Calculated properties

crystal, space group, system, functional, remark, result
VNbMoP3 (vanadium niobium molybdenum phosphide), "R3, rhombohedral", under biaxial strain of +1.6% in the (0001) plane, r2SCAN, without LO-TO splitting, highest zone-center phonon 407 cm⁻¹
Fr4ZnSb2 (francium zinc antimonide), "R-3m, rhombohedral", -, HSE06, -, computed smallest direct gap 1.208 eV
CaPtGe, Imm2, at 4.5 GPa, r2SCAN+SOC, -, density of states within about 0.2 eV of the Fermi level 0.322 states/eV per atom
Al3PAs2, "P3m1, trigonal", external pressure of 3 GPa, RS-DDH, -, computed smallest direct gap 3.111 eV
intermetallic SrMgZnGa2, "I-4m2, tetragonal", -, r2SCAN, -, lowest optical phonon at the zone centre (negative if imaginary) 95.06 cm⁻¹
Pt5CdP (platinum cadmium phosphide), "P4/mmm, tetragonal", -, SCAN, -, computed band gap 0.00 eV
SnCd4SiO8, "I-4, tetragonal", -, MACE-MPA-0 (machine-learned potential), -, lowest optical phonon at the zone centre (negative if imaginary) 47.30 cm⁻¹
SnPb2GeP4, "I-4, tetragonal", -, PBEsol, -, lowest optical phonon at the zone centre (negative if imaginary) 36.78 cm⁻¹
β1-trinickel silicide, -, sheared by +6.75% between the [110] and [001] axes, r2SCAN, -, mean distance to the nearest neighbour 2.392 Å; shortest distance from Si to its first shell of neighbours 2.392 Å; longest distance from Si to its first shell of neighbours 2.509 Å
theta-alumina, "C2/m, monoclinic", -1.5% [010] uniaxial strain, SevenNet-0 (machine-learned potential), -, "energy relative to the unstrained cell 2.113 meV/atom; uniaxial stress, positive in tension -4.710 GPa"
intermetallic CaPdAuGa, "R3m, rhombohedral", -, PBEsol, doubtful: two programs disagree under PBEsol, "density of states within about 0.2 eV of the Fermi level 0.445 states/eV per atom; mean Fermi velocity 7.462 10⁵ m/s; Drude plasma energy (mean over directions) 6.378 eV; Drude plasma energy (in the basal plane) 7.251 eV; Drude plasma energy (along c) 4.109 eV; resistivity times mean free path, ρλ (mean over directions) 10.58 10⁻¹⁶ Ω m²"
KTlTeSe4, Cm, +1.6% biaxial strain in the (001) plane, PBEsol, -, volume 29.1 Å³ per atom
Ti2Pt2SnSi (titanium platinum tin silicide), "P-4m2, tetragonal", -, PBEsol+DMFT, -, largest lasting moment of a d shell in the paramagnet 0.048 μB; largest instantaneous moment of a d shell 1.603 μB
BaSrPt2Ge6 (barium strontium platinum germanide), "Amm2, orthorhombic", -, PET-MAD-S 1.6 (machine-learned potential), -, volume 21.2 Å³ per atom
intermetallic LuMo5, "P4/mmm, tetragonal", -0.5% [100] uniaxial strain, PET-OMAD-S (machine-learned potential), without LO-TO splitting, highest zone-center phonon 250 cm⁻¹
Ba2IrO3 (barium iridium oxide), "Immm, orthorhombic", -, vdW-DF-cx, -, formation energy -2.10 eV per atom